Calculated properties

Calculations on Sr₁₂Co₆GeSi₁₁O₄₂ (space group P1) with r2SCAN+U yield an average volume per atom of 14 A^3/atom.